polar orthorhombic (Pca21) Hf0.5Zr0.5O2 with Nd on 12.5% of the cation sites and compensating vacancies on 3.12% of the O sites, stress-free, one quasi-random Hf14Zr14Nd4O62 cell | DFT-HSE06 (remark: not checked against measurements) | mean optical permittivity: 4.44
gas-phase protolysis Ru(CH3)Cp(CO)2 + CH3OH → Ru(CH3O)Cp(CO)2 + CH4 | transition-state theory with Eckart tunneling on ωB97M-V//ωB97X-D3(BJ) (remark: this method missed its lab check on rates) | log10 of the reaction probability per collision (100 °C, high-pressure limit): -34.2 | log10 of the reaction probability per collision (200 °C, high-pressure limit): -28.1 | log10 of the reaction probability per collision (300 °C, high-pressure limit): -24.1 | log10 of the reaction probability per collision (400 °C, high-pressure limit): -21.2
second transition state in the aqueous oxidation of the Ge-Sn bond of Ge(OH)3-SnH3 (a cluster model of GeSn) by peracetic acid, 3 further explicit waters, etchant at 1 mol/L, multistep oxidation; at this point: Ge-O forms, O-O breaks and H transfer | B3LYP-D4/C-PCM | Ge-Sn distance (bond to the leaving group): 3.385 Å | magnitude of the imaginary frequency: 403 cm-1 | Ge-O distance (forming bond): 2.409 Å | angle between the forming bond and the bond to the leaving group: 38 degrees
Ir [Fm-3m], free-standing 3.11 nm thick (111) film, 14 atomic layers, 300 K, current along [10-1] | RPBE on rescaled r²SCAN geometries (remark: not checked against measurements) | ballistic conductance per width: 69.8 G₀/nm | ballistic conductance per cross-sectional area: 1.72 ×10¹⁵ S/m² | ratio to the bulk's ballistic conductance per area: 0.863 | ratio to the bulk's conductivity (at the same constant relaxation time): 0.732
Al [Fm-3m], cleavage through a sheet of Cd on Al sites in the (111) plane, 3.63 Cd per nm² or 1 per 4 primitive cells of the plane, neutral cell, cut between atomic planes 2.30 Å apart | PBEsol on rescaled r²SCAN geometries (remark: not checked against measurements) | change in the rigid work of separation per Cd atom (from the pure crystal's): -0.43 eV | peak traction (in rigid separation, estimated at r2SCAN's peak opening): 10.6 GPa | relative change in the peak traction (from the pure crystal's, estimated at r2SCAN's peak opening): -12.6 %
clean TiN(100), reaction [C4H9S]* + TiCl4 → Cl* + [C4H9S]TiCl3 at a full inhibitor layer of butanethiol (bound by BuSH → C4H9S* + ½ H2; 5.6 per nm²), less one molecule per cell,, 1.78 nm² cell | optB88-vdW//r²SCAN+rVV10 (remark: not checked against measurements; the reference layer relaxed to a lower form) | reaction energy (from the separated reactants to the separated products): 0.65 eV
gaseous ZrCl2(NH2)2, name: diamidodichlorozirconium | PBE0-D3(BJ)//ωB97X-D3(BJ) (remark: not checked against measurements) | vertical ionization energy: 9.68 eV | adiabatic ionization energy: 8.91 eV | adiabatic electron affinity: 0.46 eV | anion vertical detachment energy: 1.08 eV
a-InGaZnO (In:Ga:Zn = 3:1:1), Zn atom (bonded to 3 O at 1.90 to 1.95 Å), defect-free, quenched sample 1 | LAK on r²SCAN geometries (remark: such values missed their lab check; a learned potential made the glass) | quadrupole coupling C_Q of ⁶⁷Zn: 46.1 MHz
Ge(100)-(2×1), with one H on each dimer atom, band of the scissor of CH2 bonded to C and N (mixed with the antisymmetric deformation of CH3 bonded to C; 3 modes per cell) at the reacting site after the step Ge-H* + Hf(NEtMe)4 → Ge-Hf(NEtMe)3* + HNEtMe, 1.3 nm² cell | r²SCAN+rVV10 (remark: not checked against measurements; this method's intensities are noisy on Si and Ge, and weak ones by twofold or more; the product may have lower forms) | infrared intensity (per cell, field normal to the surface): 0.5 km/mol
amorphous-Al2O3/SnO(001) stack, Al atom (bonded to 5 O at 1.81 to 2.12 Å; 3.0 Å into the amorphous Al2O3 from the interface) in a stack | PBEsol ΔSCF on HSE06+D3(BJ) geometries (remark: atoms' shifts narrowly missed their lab check; one small model of the interface; the frozen core made Al's shifts 12% off in test molecules) | core-level Al 2p binding-energy shift (relative to the mean line inside the amorphous Al2O3): -0.05 eV | initial-state part of the Al 2p shift (relative to the mean line inside the amorphous Al2O3): 0.10 eV | final-state (screening) part of the Al 2p shift (relative to the mean line inside the amorphous Al2O3): -0.15 eV
elementary step RuF3* + * → RuF2* + F* on Ru(0001) | harmonic transition-state theory on r²SCAN+rVV10//rev-vdW-DF2 (remark: the same calculation in rev-vdW-DF2 missed its lab check on barriers) | log10 of the forward rate constant in s⁻¹ (200 °C): 8.4 | log10 of the forward rate constant in s⁻¹ (300 °C): 9.3 | log10 of the forward rate constant in s⁻¹ (400 °C): 9.9 | log10 of the backward rate constant in s⁻¹ (300 °C, per site at unit coverages): 8.6
wurtzite AlN [P63mc], vacancy on N's site, charge +3, no free-carrier scattering, 1e20 defects/cm³, averaged over directions | PBEsol (partly with r²SCAN force constants) + T-matrix and Boltzmann transport (remark: the same calculation in r2SCAN missed its lab check on dopants that give free carriers; the defect's scattering is probably a little low; a lower structure may have been missed; this charge state may not be the stable one) | lattice thermal conductivity at 300 K (free paths limited by boundaries to 20 nm): 24.2 W/(m K) | lattice thermal conductivity at 300 K (free paths limited by boundaries to 100 nm): 46.1 W/(m K) | lattice thermal conductivity at 300 K (free paths limited by boundaries to 1000 nm): 76.9 W/(m K)
Sb-doped Si (Fd-3m, 7.7×10²⁰ cm⁻³, 1.56 at.% substitutional Sb), periodic array of neutral dopants, at the undoped r2SCAN lattice, no spin-orbit coupling | LAK on r²SCAN geometries (remark: not checked against measurements) | shift of the valence band edge on doping (aligned at the host's cores): -0.041 eV | spectral weight kept by the valence band edge: 99 % | share of the valence band edge on Sb: 3.1 % | shift of the conduction band edge on doping (aligned at the host's cores): -0.063 eV | spectral weight kept by the conduction band edge: 98 % | share of the conduction band edge on Sb: 5.1 %
amorphous-phase Hf2Si2O5N2, reaction Hf-O + H2O → Hf-OH + H-O of one molecule with one Hf-O bond, at one 2.02 Å bond picked for a low transition state, with the attacked Hf bonded to 3 O and 2 N, and the leaving O to 3 Hf at angles of 122° and 133° to the bond | r²SCAN+rVV10 (remark: this method missed its lab check on reaction energies; a learned potential made the glass; other bonds change too; the search is unsure in glasses with a metal; the attacked bond doesn't fully break) | free energy of reaction (each gas at 1 bar, 25 °C): -1.51 eV | free energy of reaction (each gas at 1 bar, 400 °C): -0.87 eV | free energy of reaction (each gas at 1 bar, 900 °C): -0.06 eV
Al-O bond-breaking step in wet etching of Al2O3 (modeled by the Al(OH)F(H2O)-OAl(OH)2(H2O) cluster) by liquid water, 3 further explicit waters, in pure water, hydrolysis | ωB97M-V/SMD//B3LYP-D4 (remark: this method missed its lab check; the metal has fewer neighbors than in many solids, so may react far more easily than its film; the metal may hold too few waters; ωB97M-V's barriers on metals are below measured ones; forms with a further bridge, which can be much lower, were left out) | gas-phase electronic part of the Gibbs energy barrier at 25 °C: 78.9 kJ/mol | continuum solvation part of the Gibbs energy barrier at 25 °C: -33.4 kJ/mol | zero-point part of the Gibbs energy barrier at 25 °C: -7.7 kJ/mol | thermal enthalpy part of the Gibbs energy barrier at 25 °C: -1.5 kJ/mol | entropic (-TΔS) part of the Gibbs energy barrier at 25 °C: 1.9 kJ/mol
Pca2_1 HfO2 (011) slab in vacuum (4 cation layers), polar axis c, with 3 H2O taken up on each face and 1 × (H⁺ taken off on the positive face and H⁺ added on the negative face) per 37 Å² cell | one-shot HSE06 on r²SCAN+rVV10 orbitals and geometries (remark: not checked against measurements; some molecules are loosely bound and turn easily; sensitive to the arrangement of H; the k-mesh can miss a band edge) | electron affinity (from the bulk band edge, polarization's positive face): 1.10 eV | electron affinity (from the bulk band edge, polarization's negative face): 1.23 eV